## diamond cubic elemental silicon, nearest-neighbor Sn_Si–C_i pair, charge 0, Cs symmetry
r2SCAN results
mean distance from C to 3 Si neighbours (for the defect's C, 64-site cell, one k-point): 1.768 Å
net spin moment: 0 μB

## sinoite (disilicon dinitride oxide), C_N, charge +1, C1 symmetry
r2SCAN results
mean distance from C to 3 Si neighbours (for the defect's C): 1.837 Å
net spin moment: 0 μB

## alpha-quartz silicon(IV) oxide [No. 154], nearest-neighbor C_O–Li_i pair, charge 0, C1 symmetry
RPBE at r2SCAN's lattice results
remark: further local modes may be missing
mean distance from C to 3 Si neighbours (for the defect's C): 1.845 Å